At the RPBE//r2SCAN+rVV10 level, a neutral C atom on Si's site in clean Si(001)-2×1, strained by +1.5% in its plane (2.44 nm² cell) (remark: r2SCAN+rVV10 missed its lab check) shows a segregation energy from the ninth atomic layer to the top atomic layer (negative if favourable) of -0.92 eV, a segregation energy from the ninth atomic layer to the second atomic layer (negative if favourable) of -0.23 eV, a segregation energy from the ninth atomic layer to the third atomic layer (between the dimer rows) (negative if favourable) of 0.40 eV, a segregation energy from the ninth atomic layer to the third atomic layer (under a dimer row) (negative if favourable) of -0.70 eV, a segregation energy from the ninth atomic layer to the fourth atomic layer (between the dimer rows) (negative if favourable) of 0.28 eV and a segregation energy from the ninth atomic layer to the fourth atomic layer (under a dimer row) (negative if favourable) of -0.64 eV.
At the rev-vdW-DF2//r2SCAN+rVV10 level, a neutral Al atom on Si's site in clean Si(001)-(2×1) surface (A = 2.36 nm² per surface cell) (remark: r2SCAN+rVV10 missed its lab check; may include the trapping of the dopant's carrier) shows a segregation energy from the ninth to the top atomic layer, negative if favourable of -1.07 eV, an E_seg, 9th → 2nd layer (negative if favorable) of -0.59 eV, a segregation energy from the ninth to the third atomic layer (between the dimer rows), negative if favourable of -0.39 eV, a segregation energy to the 4th atomic layer from the 9th, between the dimer rows (negative = energetically favored) of -0.22 eV and a layer-9-to-layer-6 segregation energy, negative values favour segregation of -0.02 eV.
At the HSE06-D3(BJ)//r2SCAN+rVV10 level, a neutral Te atom on Si's site in Si(001)-(2×1):Cl (A = 2.36 nm² per surface cell) (remark: r2SCAN+rVV10 missed its lab check; includes a rearrangement of the surface; its electronic state is in doubt) shows a segregation energy from the ninth to the top atomic layer, negative if favourable of -1.47 eV and a ΔE(9→3) under a dimer row, negative when favorable of -0.31 eV.
According to HSE06-D3(BJ)//r2SCAN+rVV10, a neutral Ge atom on Si's site in bare Si(001)-(2×1) surface, biaxial strain −3.0% (A = 2.22 nm² per surface cell) (remark: r2SCAN+rVV10 missed its lab check) has a segregation energy from the ninth to the top atomic layer, negative if favourable of -0.37 eV, an E_seg, 9th → 2nd layer (negative if favorable) of -0.01 eV, a segregation energy from the ninth to the third atomic layer (between the dimer rows), negative if favourable of -0.03 eV, a ΔE(9→3) under a dimer row, negative when favorable of 0.04 eV, a segregation energy to the 4th atomic layer from the 9th, between the dimer rows (negative = energetically favored) of -0.04 eV and a segregation energy to the 4th atomic layer from the 9th, under a dimer row (negative = energetically favored) of 0.03 eV.